crystal, symmetry, system, method, remark, result
intermetallic RuCuZn2, Pm-3m, -, PBEsol+DMFT, -, largest lasting moment of a d shell in the paramagnet 0.528 μB; largest instantaneous moment of a d shell 1.488 μB; mass enhancement of the quasiparticles 1.345
triclinic tetrathiafulvalene (C6H4S4), -, -, PBEsol+D3, doubtful, hole mass (harmonic mean over directions) 3.257 m_e
scandium manganese germanide (ScMn2Ge4), I4/mmm, -, DFT (PBEsol), doubtful: the cell is unstable against strain in DFT, elastic constant C11 113.2 GPa; elastic constant C12 140.4 GPa; elastic constant C13 42.50 GPa; elastic constant C33 182.7 GPa; elastic constant C44 -3.99 GPa
H2HgF4, C2/m, -, r2SCAN+D3(BJ), -, theoretical band gap 2.9 eV
C5H4As2O3Se2, P-1, at 2 GPa, evGW0@PBEsol, -, theoretical smallest direct gap 2.866 eV
intermetallic RhAgCu2, Pmm2, -, MS-B86bl, doubtful: it includes the strain energy of another functional's geometry, formation energy 0.1 eV/atom
Fe5Co3, I4/mmm, -, r2SCAN meta-GGA, -, density of states within about 0.2 eV of the Fermi level 0.278 states/eV per atom; spin polarisation near the Fermi level -4.62 %; shear modulus (Hill average) 120.3 GPa; Young's modulus (Hill average) 301.9 GPa; elastic constant C11 388.6 GPa; elastic constant C12 84.67 GPa
BNH5I, Cmc21, -, r2SCAN+rVV10, -, volume 12 Å³/atom